First-principles data

| crystal | space group | theory | f → unoccupied band transition energy within Hubbard-I [eV] |
|---|---|---|---|
| SmAgSb2 | P4/nmm, No. 129 | DFT-PBEsol | 6.1 |
| U3Rh2HgZn3 | P-62m, No. 189 | DFT-PBEsol | 3.0 |
| Li3NdBi2 | P-3m1, No. 164 | DFT-PBEsol | 5.8 |
| TmMg3 | P63/mmc, No. 194 | DFT-PBEsol | 4.9 |
| ytterbium oxide bromide | Pmmn, No. 59 | DFT-PBEsol | 7.8 |
| RbNaEuNbO5 | P4/nmm, No. 129 | DFT-PBEsol | 8.4 |
| europium(III) borate | R3m, No. 160 | DFT-PBEsol | 8.4 |
| Sm5CuBi3 | P-62m, No. 189 | DFT-PBEsol | 5.4 |
| YbBeGe | P4/nmm, No. 129 | DFT-PBEsol | 0.0 |
| xenotime-type europium orthoarsenate | - | DFT-PBEsol | 8.9 |
| UNbN2 | R-3m, No. 166 | DFT-PBEsol | 3.4 |
| terbium disulfide | P21/c, No. 14 | DFT-PBEsol | 3.9 |
| YbPO4 | I41/a | DFT-PBEsol | 8.4 |
| Ba3Er2O6 | R-3c, No. 167 | DFT-PBEsol | 5.3 |
| Ba2EuSbO6 | R-3, No. 148 | DFT-PBEsol | 8.1 |
| B-type Nd2O3 | C2/m | DFT-PBEsol | 5.9 |
| K2EuNbO4S | P4/nmm, No. 129 | DFT-PBEsol | 8.3 |
| Cs2NaCeI6 | Fm-3m, No. 225 | DFT-PBEsol | 3.6 |
| EuMoO4Br | C2/m, No. 12 | DFT-PBEsol | 8.2 |
| EuFe2P2 | I4/mmm, No. 139 | DFT-PBEsol | 0.2 |
| Eu3PI3 | P21/m, No. 11 | DFT-PBEsol | 1.6 |